Calculated properties

## chromium vanadium iodide Cr<sub>2</sub>V<sub>3</sub>I<sub>12</sub> [C2/m, no. 12]
r²SCAN+rVV10 results
net magnetic moment: 0.88 μB per atom